DFT results

Calculations on a Zn dopant on a Co site in barium cobalt silver nitride (Ba2CoAgN) (No. 123) (1 in 6) with hybrid DFT (HSE06) (remark: doubtful: it includes the strain energy of another functional's geometry) yield a substitution energy of 0.30 eV.
With r2SCAN+SOC, we obtain for Ge substituting for In in BaAuZnIn (R3m) (1 in 8) (remark: doubtful: it includes the strain energy of another functional's geometry) a substitution energy of 0.28 eV.
Calculations on a S dopant on an O site (site 2 of 3) in InAgSe2O8 (No. 12) (1 in 32) with DFT (PBEsol) yield a substitution energy of 1.54 eV.
Calculations on a Nb dopant on a Ta site in tantalum tungsten vanadium sulfide (Ta2WVS8) (No. 187) (1 in 6) with DFT (r2SCAN) (remark: doubtful: it includes the strain energy of another functional's geometry) yield a substitution energy of -0.03 eV.
With DFT (r2SCAN), we obtain for a Bi dopant on a Te site (4-fold site) in Sc4GeTe4 (No. 12) (1 in 24) a substitution energy of 2.14 eV.
Calculations on an Au dopant on an Ag site in Hg2AgBSe4 (No. 82) (1 in 4) with SevenNet-l3i5 (machine-learned potential) yield a substitution energy of 0.40 eV.
With AM05, we obtain for S substituting for Te (6-fold site) in Nb3Te4 (P63/m) (1 in 16) (remark: doubtful: it includes the strain energy of another functional's geometry) a substitution energy of -0.92 eV.
With optB86b-vdW, we obtain for a Ge dopant on an In site (site 1 of 2) in yttrium scandium indium nitride (Y3Sc3In2N8) (No. 6) (1 in 4) (remark: doubtful: it includes the strain energy of another functional's geometry) a substitution energy of 0.93 eV.
With DFT (r2SCAN), we obtain for a Na dopant on a Ti site in Ti-Pd compound TiPd2 (No. 139) (1 in 9) a substitution energy of 2.72 eV.
Calculations on Cr substituting for Fe in EuFe4P12 (Im-3) (1 in 8) with MACE-MPA-0 (machine-learned potential) yield a substitution energy of 1.05 eV.
With DFT (PBEsol), we obtain for Ca substituting for Rb (next to 3 Cu, 4 K, 4 Rb and 3 Sb) in Rb3K2CuSb2 (R-3m) (1 in 12) a substitution energy of 0.46 eV.
Calculations on a vanadium dopant on a Hf site (site 1 of 2) in titanium hafnium tantalum selenide (TiHf2TaSe8) (No. 10) (1 in 4) with optB88-vdW (remark: doubtful: it includes the strain energy of another functional's geometry) yield a substitution energy of 2.13 eV.